Calculated properties

CoNi3Si8 (Pm-3m, cubic), -0.75% axial strain in the [110] direction by BEEF-vdW → volume per atom 13.1 A^3/atom